NaKTaNbO$_{6}$ in #146 was studied in DFT-PBEsol, where its ΔH$_{f}$ equals -2.65 eV/atom. Sn$_{3}$SSe$_{2}$ in #164 (at 3 GPa) was studied in MACE-MPA-0 (machine-learned potential), where its atomic volume equals 25.4 A^3/atom. SiAl$_{2}$ in #164 was studied in DFT-PBEsol, where its atomic volume equals 15.3 A^3/atom. Ge$_{2}$Sn$_{2}$S$_{2}$TeSe in #25 was studied in DFT-PBE, where its atomic volume equals 25.9 A^3/atom.